{"compound": "the reaction Rh(CH2CHCH2)3* → Rh(CH2CHCH2)2* + CH2CHCH2* on Rh(211) precovered with 7.9 O per nm²", "system": "1.78 nm² cell", "method": "RPBE//rev-vdW-DF2", "remark": "the reactant is unbound in this method, so this means little", "activation energy (Ea) relative to the adsorbed reactant state [eV]": 0.26}
{"compound": "the reaction CH3OH* → CH3* + OH* on Ir(100)", "method": "optB88-vdW//rev-vdW-DF2", "remark": "the same calculation in rev-vdW-DF2 missed its lab check", "activation energy (Ea) relative to the adsorbed reactant state [eV]": 1.53, "ETS − E(gas-phase reactant) [eV]": 0.75}
{"compound": "the reaction Ru(cymene)(chd)* → Ru(cyclo[C(CH(CH2)(CH3))CHCHC(CH3)CHCH])(chd)* + H* on Ru(10-15) precovered with 11.8 H per nm²", "system": "1.69 nm² cell, chd: 1,3-cyclohexadiene, cymene: p-cymene", "method": "RPBE//rev-vdW-DF2", "remark": "an adsorbate's ring lies on the surface, and has nearly left its metal; an adsorbed state may be short-lived; it may split as it lands; the barrier may be far too high, as the path may not begin at the reactant's lowest pose; the reactant is unbound in this method, so this means little", "activation energy (Ea) relative to the adsorbed reactant state [eV]": 1.29}